Computed values

Task: estimate the rev-vdW-DF2 result for the reaction Ru(EtCp)(dmpd)* → Ru(cyclo[C(CH2CH2)CHCHCHCH])(dmpd)* + H* on Ru(10-11) (dmpd: 2,4-dimethylpentadienyl).
Answer: r(C···H) of the scissile bond in the transition structure 1.56 Å, imaginary frequency of the transition state (magnitude, rigid slab) 951 cm^-1, q_ads(TS), net Bader charge -0.35 e and zero-point vibrational energy correction to the forward reaction barrier -0.18 eV